DFT results

At the r2SCAN level, the complex formed by an Y substitutional on Hf and an O-site vacancy in monoclinic hafnium oxide (charge -1, on the O site with 3 Hf at 2.04 to 2.14 Å) (remark: the vacancy's electrons may be shared out unevenly) shows a Bader partial charge q on one oxygen atom lying 2.9 Å from the defect center of -1.32 e, a Bader partial charge q on one oxygen atom lying 3.1 Å from the defect center of -1.31 e, a mean Bader charge on 3 O atoms at 3.2 Å from the defect centre of -1.34 e, a Bader partial charge q on one oxygen atom lying 3.3 Å from the defect center of -1.36 e, a Bader partial charge q on one oxygen atom lying 3.4 Å from the defect center of -1.37 e and a Bader partial charge q on one hafnium atom lying 3.8 Å from the defect center of 2.64 e.